{"compound": "Co2CrBr6", "space_group": "Pnnm", "method": "r2SCAN+U+rVV10", "volume [Å³ per atom]": 24.5}